Simulation summary

Bi₃TeSe₆ (space group P2₁/m); HSE06; calculated Eg^SOC: 0.00 eV
Y3Mg2RhIr2In (space group Amm2); r2SCAN; calculated Eg^SOC: 0.00 eV
SrSnBi (space group Cm); HSE06; calculated Eg^SOC: 0.00 eV
Ni₂PtSi (space group I4/mcm); HSE06; calculated Eg^SOC: 0.00 eV
Ni5IrTe12 (space group C2/m); r2SCAN+rVV10; calculated Eg^SOC: 0.00 eV
BaAu₂ZnAl (space group I4̄m2); r2SCAN; calculated Eg^SOC: 0.00 eV
K₃PaPu₂Te₆ (space group C2/m); r2SCAN+rVV10; calculated Eg^SOC: 0.00 eV
Na4NdHo3Te8 (space group R-3m); HSE06 (remark: 4f levels left out); calculated Eg^SOC: 1.44 eV